## single layer of SnS-type GeSe, -1% equibiaxial strain, relaxation seeded with a polar structure
DFT (r2SCAN) results
remark: not checked against measurements
lattice constant along the armchair (AC) axis: 4.705 Å
zigzag lattice parameter a$_{zz}$: 3.715 Å
separation of the two outermost atomic planes: 2.61 Å
polar shift of the metal sublattice along the armchair direction: 0.617 Å
in-plane 2D polarization: 519 pC/m
Z$_{eff}$ per metal atom over its polar displacement: 4.6 e

## single layer of SnS-type GeS, zigzag strain: -2%, armchair axis: fixed, ions relaxed, initial structure: polar
DFT (LDA) results
remark: not checked against measurements
lattice constant along the armchair (AC) axis: 3.965 Å
zigzag lattice parameter a$_{zz}$: 3.641 Å
separation of the two outermost atomic planes: 2.42 Å
polar shift of the metal sublattice along the armchair direction: 0.312 Å
in-plane 2D polarization: 376 pC/m
Z$_{eff}$ per metal atom over its polar displacement: 5.4 e